{"compound": "Zr3RhIr2In3", "space_group": "P-62m, no. 189", "method": "DFT-r2SCAN", "crystal density [g cm⁻³]": 10.85, "formation energy with respect to competing phases [meV per atom]": 0, "cohesive energy [eV per atom]": 5.64, "DOS at the Fermi level [per eV per atom]": 0.36}
{"compound": "YHfN2Cl", "space_group": "P3m1, no. 156", "method": "DFT-r2SCAN", "crystal density [g cm⁻³]": 6.27, "formation energy with respect to competing phases [meV per atom]": 48, "cohesive energy [eV per atom]": 6.36}
{"compound": "orthorhombic GeS", "expt.": "density = 4.24 g/cm³ (orthorhombic, single crystal, calculated from X-ray cell), cohesive energy = 715 kJ/mol (heats of formation)", "method": "r2SCAN+rVV10", "crystal density [g cm⁻³]": 4.12, "formation energy with respect to competing phases [meV per atom]": 20, "cohesive energy [eV per atom]": 3.85}
{"compound": "Ga2SnBi2", "space_group": "I4/mmm, no. 139", "method": "r2SCAN+rVV10", "crystal density [g cm⁻³]": 8.72, "formation energy with respect to competing phases [meV per atom]": 176, "cohesive energy [eV per atom]": 2.75, "DOS at the Fermi level [per eV per atom]": 0.44}
{"compound": "Hf2CoCuSn2", "space_group": "I-42d, no. 122", "method": "DFT-r2SCAN", "crystal density [g cm⁻³]": 10.44, "formation energy with respect to competing phases [meV per atom]": -70, "cohesive energy [eV per atom]": 5.09}
{"compound": "Ru9Pd7As48", "space_group": "R-3, no. 148", "method": "DFT-r2SCAN", "crystal density [g cm⁻³]": 6.98, "formation energy with respect to competing phases [meV per atom]": 6, "cohesive energy [eV per atom]": 3.80, "DOS at the Fermi level [per eV per atom]": 0.19}
{"compound": "ScVO4", "space_group": "P2/c", "expt.": "ScVO4 (I41/amd): density = 3600 kg/m³", "method": "DFT-r2SCAN", "crystal density [g cm⁻³]": 4.34, "formation energy with respect to competing phases [meV per atom]": 57, "cohesive energy [eV per atom]": 6.43}
{"compound": "Bi2PTe3IBr2", "space_group": "Cm, no. 8", "method": "rev-vdW-DF2", "crystal density [g cm⁻³]": 6.05, "formation energy with respect to competing phases [meV per atom]": 46}